DFT results

compound	symmetry	functional	mean Hubbard parameter U for the p states of the most electronegative anion (ACBN0) [eV]
CsCuO	I4/mmm	PBEsol with ACBN0's U's	3.1